free-standing HfO$_{2}$ slab (parent phase: polar orthorhombic Pca21, orientation: (101), cation layers: 8), polar axis along c, under +1.5% biaxial strain, 1 OH⁻ adsorbed on the positive surface and 1 H⁺ on the negative surface per 37 Å² cell by r2SCAN on r2SCAN+rVV10 geometries (remark: not checked against measurements) -> surface energy (mean of both faces, relative to the equally strained crystal and free H2O at 0 K) 1.36 J m⁻², energy relative to the bulk monoclinic (P21/c) phase without strain and free H2O at 0 K 471.2 meV per cation, energy of the equally strained parent crystal relative to the unstrained bulk monoclinic (P21/c) phase 74.1 meV per cation, energy of reaction of the pristine film with H$_{2}$O, per charge pair formed on its faces (negative if exothermic) -3.072 eV
antipolar Pbca ZrO$_{2}$ (100) slab in vacuum (6 cation layers), indexed with a = 10.1 Å, b = 5.3 Å, c = 5.1 Å, O adatoms in a peroxo configuration, 1 per 27 Å² cell on each face by HSE06 on r2SCAN+rVV10 geometries (remark: not checked against measurements) -> surface energy (mean of both faces, relative to the crystal and free O2 at 0 K) 1.91 J m⁻², energy with respect to the bulk monoclinic (P21/c) phase and isolated O$_{2}$ at 0 K 587.5 meV per cation, E(parent bulk) − E(monoclinic P21/c bulk) 55.1 meV per cation, peroxide formation energy per added O, referenced to the clean slab and O$_{2}$ (negative = exothermic) 0.268 eV, absolute vacuum-level difference between the two surfaces 0.01 eV, IP − IP_bare (each from the bulk valence band edge and averaged over both faces) 0.05 eV
slab model of the monoclinic Hf$_{0.5}$Zr$_{0.5}$O$_{2}$ (111) surface (P21/c, free-standing, 5 cation layers), 49 Å² in-plane cell with alternate Hf and Zr layers, 1 O replaced by 1 × 2 F at each of the two surfaces by LDA on r2SCAN+rVV10 geometries (remark: not checked against measurements) -> surface energy (mean of both faces, relative to the crystal and free HF and H2O at 0 K) 0.79 J m⁻², relative energy (references: monoclinic P21/c bulk, free HF and free H$_{2}$O, 0 K) 242.1 meV per cation, energy of the exchange reaction between the bare film and HF, evolving H$_{2}$O, per O replaced by 2 F (negative if exothermic) -2.405 eV, absolute vacuum-level difference between the two surfaces 0.02 eV